Calculated properties

[r2SCAN+rVV10] short-circuited thin-film capacitor of (001)-oriented P4mm BaTiO3 contacted by the MoO2 planes of two SrMoO3(001) electrodes, 17 cation planes thick, ending in BaO, cubic perovskite SrMoO3 strained to fit the film, abrupt single-domain model, at the interface that the polarization points toward (remark: not checked against measurements): N_contacts/A for Ba(film)–Mo(electrode) = 25.4 per nm², smallest interatomic separation between film-side Ba and electrode-side Mo = 3.48 Å, avg. contact length, film Ba to electrode Mo = 3.48 Å, N_contacts/A for Ba(film)–Sr(electrode) = 6.4 per nm², smallest interatomic separation between film-side Ba and electrode-side Sr = 4.05 Å, avg. contact length, film Ba to electrode Sr = 4.05 Å